Computed values

| crystal | functional | remark | result |
|---|---|---|---|
| non-crystalline 33.3In2O3·36HfO2·22.7SiO2·8GeO2 | r²SCAN+rVV10 | a learned potential made the glass | constant-volume specific heat (harmonic approximation, 500 K) 0.423 J g⁻¹ K⁻¹; constant-volume specific heat (harmonic approximation, 600 K) 0.439 J g⁻¹ K⁻¹ |
| amorphous Si58N29C8H5 at 2.353 g/cm³ | r²SCAN+rVV10 | a learned potential made the glass | constant-volume specific heat (harmonic approximation, 100 K) 0.221 J g⁻¹ K⁻¹; constant-volume specific heat (harmonic approximation, 150 K) 0.388 J g⁻¹ K⁻¹; constant-volume specific heat (harmonic approximation, 200 K) 0.532 J g⁻¹ K⁻¹; constant-volume specific heat (harmonic approximation, 250 K) 0.648 J g⁻¹ K⁻¹; constant-volume specific heat (harmonic approximation, 300 K) 0.741 J g⁻¹ K⁻¹; constant-volume specific heat (harmonic approximation, 400 K) 0.872 J g⁻¹ K⁻¹ |
| amorphous Ge47Ag17Te31Se5 | r²SCAN+rVV10 | a learned potential made the glass | constant-volume specific heat (harmonic approximation, 500 K) 0.257 J g⁻¹ K⁻¹; constant-volume specific heat (harmonic approximation, 600 K) 0.258 J g⁻¹ K⁻¹ |
| non-crystalline Si0.65Ba0.35O0.582N0.712 | r²SCAN+rVV10 | a learned potential made the glass | constant-volume specific heat (harmonic approximation, 500 K) 0.550 J g⁻¹ K⁻¹; constant-volume specific heat (harmonic approximation, 600 K) 0.580 J g⁻¹ K⁻¹ |
| non-crystalline Ge37As30S33 | r²SCAN+rVV10 | a learned potential made the glass | constant-volume specific heat (harmonic approximation, 500 K) 0.404 J g⁻¹ K⁻¹; constant-volume specific heat (harmonic approximation, 600 K) 0.407 J g⁻¹ K⁻¹ |
| non-crystalline 19.8Al2O3·37.1SiO2·28.7HfO2·14.4MgO | r²SCAN+rVV10 | a learned potential made the glass | constant-volume specific heat (harmonic approximation, 100 K) 0.177 J g⁻¹ K⁻¹; constant-volume specific heat (harmonic approximation, 150 K) 0.281 J g⁻¹ K⁻¹; constant-volume specific heat (harmonic approximation, 200 K) 0.368 J g⁻¹ K⁻¹; constant-volume specific heat (harmonic approximation, 250 K) 0.438 J g⁻¹ K⁻¹; constant-volume specific heat (harmonic approximation, 300 K) 0.494 J g⁻¹ K⁻¹; constant-volume specific heat (harmonic approximation, 400 K) 0.572 J g⁻¹ K⁻¹ |
| non-crystalline Hf0.79La0.21O1.703N0.128 | r²SCAN+rVV10 | a learned potential made the glass | constant-volume specific heat (harmonic approximation, 500 K) 0.320 J g⁻¹ K⁻¹; constant-volume specific heat (harmonic approximation, 600 K) 0.330 J g⁻¹ K⁻¹ |
| amorphous Si64C36 at 2.368 g/cm³ | r²SCAN+rVV10 | a learned potential made the glass | constant-volume specific heat (harmonic approximation, 500 K) 0.944 J g⁻¹ K⁻¹; constant-volume specific heat (harmonic approximation, 600 K) 0.991 J g⁻¹ K⁻¹ |
| non-crystalline Si0.66La0.34O1.447N0.255 | r²SCAN+rVV10 | a learned potential made the glass | constant-volume specific heat (harmonic approximation, 100 K) 0.197 J g⁻¹ K⁻¹; constant-volume specific heat (harmonic approximation, 150 K) 0.292 J g⁻¹ K⁻¹; constant-volume specific heat (harmonic approximation, 200 K) 0.368 J g⁻¹ K⁻¹; constant-volume specific heat (harmonic approximation, 250 K) 0.430 J g⁻¹ K⁻¹; constant-volume specific heat (harmonic approximation, 300 K) 0.481 J g⁻¹ K⁻¹; constant-volume specific heat (harmonic approximation, 400 K) 0.555 J g⁻¹ K⁻¹ |
| non-crystalline 46Al2O3·23.4HfO2·23.4ZrO2·7.3SiO2 | r²SCAN+rVV10 | a learned potential made the glass | constant-volume specific heat (harmonic approximation, 100 K) 0.170 J g⁻¹ K⁻¹; constant-volume specific heat (harmonic approximation, 150 K) 0.282 J g⁻¹ K⁻¹; constant-volume specific heat (harmonic approximation, 200 K) 0.379 J g⁻¹ K⁻¹; constant-volume specific heat (harmonic approximation, 250 K) 0.456 J g⁻¹ K⁻¹; constant-volume specific heat (harmonic approximation, 300 K) 0.516 J g⁻¹ K⁻¹; constant-volume specific heat (harmonic approximation, 400 K) 0.597 J g⁻¹ K⁻¹ |
| amorphous Sb30Ge7Se56S7 | r²SCAN+rVV10 | a learned potential made the glass | constant-volume specific heat (harmonic approximation, 500 K) 0.279 J g⁻¹ K⁻¹; constant-volume specific heat (harmonic approximation, 600 K) 0.280 J g⁻¹ K⁻¹ |
| amorphous La54Hf24Al22 oxynitride with 48% N | r²SCAN+rVV10 | a learned potential made the glass | constant-volume specific heat (harmonic approximation, 100 K) 0.150 J g⁻¹ K⁻¹; constant-volume specific heat (harmonic approximation, 150 K) 0.212 J g⁻¹ K⁻¹; constant-volume specific heat (harmonic approximation, 200 K) 0.258 J g⁻¹ K⁻¹; constant-volume specific heat (harmonic approximation, 250 K) 0.292 J g⁻¹ K⁻¹; constant-volume specific heat (harmonic approximation, 300 K) 0.316 J g⁻¹ K⁻¹; constant-volume specific heat (harmonic approximation, 400 K) 0.347 J g⁻¹ K⁻¹ |